{"formula": "BaCaPb2Ti4O12", "sg": "Amm2", "xc": "PBE+U", "remark": "doubtful: it includes the strain energy of another functional's geometry", "energy of mixing from BaPbTi2O6 and CaPbTi2O6 in the Pmm2 structure [meV/atom]": -0.430}